When the (100) face of C1 Ge1 Si2 (Pmn2_1) (5.0 Å film) is calculated with LDA, the density of states within about 0.2 eV of the Fermi energy is 0.446 states/eV per atom.
We ran WC on C1 Hf1 N1 Ti1 (P4/mmm) and found that its density of states within about 0.2 eV of the Fermi energy is 0.291 states/eV per atom and its mean Fermi speed is 6.749 10⁵ m/s.
When the (100) face of Nb1 O4 Ti1 (I-4m2) (7.8 Å film) is calculated with BLYP, the density of states within about 0.2 eV of the Fermi energy is 0.392 states/eV per atom and the max. atomic spin moment ms is 0.004 μ_B.
When the (100) face of Co2 Si2 Zr1 (I4/mmm) (5.6 Å film) is calculated with revPBE, the density of states within about 0.2 eV of the Fermi energy is 1.075 states/eV per atom.
When the (110) surface of fluorite-type CoSi2 (Fm-3m) (9.4 Å film) is calculated with PBE, the density of states within about 0.2 eV of the Fermi energy is 0.567 states/eV per atom.
We ran PBE on MnP-type CrP (Pnma) and found that its density of states within about 0.2 eV of the Fermi energy is 0.875 states/eV per atom.
We ran r²SCAN on the (010) face of Ni1 Si1 (Pmmn) (8.1 Å film) and found that its density of states within about 0.2 eV of the Fermi energy is 0.287 states/eV per atom.
We ran r²SCAN on a (001) film of Au (about 12 Å thick, with Nb for the outermost Au) and found that its density of states within about 0.2 eV of the Fermi energy is 1.412 states/eV per atom.
We ran PBEsol on the (010) surface of WZrSi2 (Pmc21) (10.0 Å film) and found that its density of states within about 0.2 eV of the Fermi energy is 0.691 states/eV per atom.
When Pb2 Pd1 (I4/mcm) is calculated with LDA, the density of states within about 0.2 eV of the Fermi energy is 0.519 states/eV per atom.
When KNi2Se2 (I4/mmm) is calculated with r²SCAN, the density of states within about 0.2 eV of the Fermi energy is 1.117 states/eV per atom.
When the (001) face of rocksalt ScN (Fm-3m) (15.8 Å film) is calculated with PBE, the density of states within about 0.2 eV of the Fermi energy is 0.015 states/eV per atom.